We ran GGA-PBEsol on hexagonal ZrSiC2 (space group P63mc) and found that its unit-cell parameter a is 3.286 angstrom, its lattice parameter c is 11.23 angstrom, its crystal density is 4.531 g/cm³, its ⟨d_NN⟩ is 1.971 angstrom and its shortest nearest-neighbor distance is 1.898 angstrom.
When orthorhombic GeSi2O6 (space group C222) is calculated with GGA-PBEsol, the unit-cell parameter a is 5.143 angstrom, the unit-cell parameter b is 9.048 angstrom, the lattice parameter c is 5.669 angstrom, the crystal density is 2.830 g/cm³, the ⟨d_NN⟩ is 1.630 angstrom and the mean nearest-neighbour (NN) distance of germanium for a coordination number of 4 is 1.731 angstrom.
When a tin substitutional on bismuth (Sn(Bi)) in rhombohedral double perovskite Ba2BiTaO6 (1-in-4 replacement) is calculated with GGA-PBE, the unit-cell parameter a is 6.120 angstrom, the lattice parameter c is 14.84 angstrom, the average nearest-neighbor distance at the 6-coordinate dopant site is 2.294 angstrom and the change in average atomic volume is -1.258 %.
When monoclinic PtPdSe2S2 (space group Pc) is calculated with rev-vdW-DF2, the unit-cell parameter a is 5.742 angstrom, the unit-cell parameter b is 7.818 angstrom, the lattice parameter c is 5.628 angstrom, the crystal density is 6.882 g/cm³, the ⟨d_NN⟩ is 2.308 angstrom and the cell angle beta (conventional cell) is 90.08 degrees.